Computed values

orthorhombic V4C3O (Cmmm) was studied in GFN1-xTB (tight binding) (remark: without LO-TO splitting), where its highest phonon wavenumber at q = 0 (without LO–TO splitting) equals 512 cm-1.
YZrAs2 (R-3m) (on the lattice of YZrP2) was studied in PET-OMAD-S (machine-learned potential) (remark: without LO-TO splitting), where its highest phonon wavenumber at q = 0 (without LO–TO splitting) equals 273 cm-1.
Within MACE-MPA-0+D3(BJ) (machine-learned potential), tetragonal copper aluminum telluride (I-42d) (biaxial ε∥ = +1.5%, (100) plane) (remark: without LO-TO splitting) is found to have a highest phonon wavenumber at q = 0 (without LO–TO splitting) of 307 cm-1.
BeSn2ZnTe4 (C2/m) was studied in DFT (PBEsol) (remark: without LO-TO splitting), where its highest phonon wavenumber at q = 0 (without LO–TO splitting) equals 217 cm-1.
Within BEEF-vdW, NiPt2 (I4/mmm) (remark: without LO-TO splitting) is found to have a highest phonon wavenumber at q = 0 (without LO–TO splitting) of 227 cm-1.
ScRhPt2 (P4/mmm) (-1% uniaxial strain along [100]) was studied in PET-OMat-S (machine-learned potential) (remark: without LO-TO splitting), where its highest phonon wavenumber at q = 0 (without LO–TO splitting) equals 234 cm-1.
tetragonal Hg5SSe4 (I-4) was studied in r2SCAN meta-GGA (remark: without LO-TO splitting), where its highest phonon wavenumber at q = 0 (without LO–TO splitting) equals 241 cm-1.
Within DFT (PBEsol), hexagonal YNi3Cu2 (P6/mmm) (biaxial ε∥ = +0.75%, (0001) plane) (remark: without LO-TO splitting) is found to have a highest phonon wavenumber at q = 0 (without LO–TO splitting) of 320 cm-1.